First-principles data

DFT-r2SCAN predicts that NbAlN in P4/nmm (remark: doubtful: the cell is unstable against strain in DFT) has a bulk modulus B of 192 GPa.

GFN1-xTB (tight binding) gives the tin silicide SnSi₇ in P4̄m2 a bulk modulus B of 82 GPa.

MACE-MPA-0 (machine-learned potential) gives the iridium germanide IrGe in P2₁3 a bulk modulus B of 214 GPa.

PET-OMat-S (machine-learned potential) gives In2GaYN4 in Amm2 a bulk modulus B of 117 GPa.

MACE-MPA-0 (machine-learned potential) predicts that the calcium cobalt nickel germanide CaCoNiGe₂ in P4₂/mmc has a bulk modulus B of 91 GPa.

EAM (force field) gives Co₂Pd₃Ni₃ intermetallic in Pm a bulk modulus B of 161 GPa.

EAM (force field) gives W₂MoPt intermetallic in R3̄m a bulk modulus B of 148 GPa.

DFT-HSE06 gives ScV₂Ga₄ intermetallic in I4/mmm a bulk modulus B of 133 GPa.